Calculations on Na₄CuCl₅ (space group C2/m, no. 12) with DD-r²SCANH with spin-orbit coupling yield a computed E_g of 6.98 eV.
Calculations on Al₁₃AsP₁₀Se₃ (space group P3, no. 143) with DD-r²SCANH with spin-orbit coupling yield a computed E_g of 2.76 eV.
Calculations on GaZr₄N₄ (space group R3m, no. 160) with r2SCAN meta-GGA yield a computed E_g of 0.00 eV.
With HSE06 hybrid DFT, we obtain for Li3SF (space group Pm-3m) a computed E_g of 5.74 eV.
With HSE06 hybrid DFT, we obtain for SrCa₂O₃ (space group Fddd, no. 70) a computed E_g of 5.08 eV.
With HSE06 hybrid DFT, we obtain for Ca8Gd15AuO32 (space group C2/m) a computed E_g of 3.01 eV.
Calculations on low quartz (silica) with DFT (PBEsol) yield a computed E_g of 5.72 eV. When it is measured, the band gap is 8.9 eV (hexagonal, direct).
Calculations on AgGeH2SI3 (space group Cc) with HSE06 hybrid DFT yield a computed E_g of 2.41 eV.
Calculations on SrCd₂As₂ (space group Pnma, no. 62) with HSE06 with spin-orbit coupling yield a computed E_g of 0.58 eV.
With HSE06 hybrid DFT, we obtain for Cd(ClO₄)₂ (space group Pa-3, no. 205) a computed E_g of 5.28 eV.
With HSE06 hybrid DFT, we obtain for Cs₂InBr₅ (space group P4/mmm, no. 123) a computed E_g of 2.85 eV.
With HSE06 hybrid DFT, we obtain for zinc tin phosphide (space group Pmc2₁, no. 26) a computed E_g of 1.39 eV. In experiments on ZnSnP2 (chalcopyrite, I-42d), the band gap is 1.45 eV.
With HSE06 hybrid DFT, we obtain for Ge₂(SO₃)(SeO₃)₃ (space group R-3, no. 148) a computed E_g of 4.67 eV.
With HSE06 hybrid DFT, we obtain for AgZnInTe₃ (space group Cm, no. 8) a computed E_g of 1.02 eV.
Calculations on germanium monosulfide (space group R-3m, no. 166) with HSE06 hybrid DFT yield a computed E_g of 0.48 eV. In experiments on GeS (Pnma), the band gap is 1.77 eV (298 K).
With HSE06 hybrid DFT, we obtain for CdSn₂O₂(PO₄)₂ (space group P2₁/c, no. 14) a computed E_g of 4.40 eV.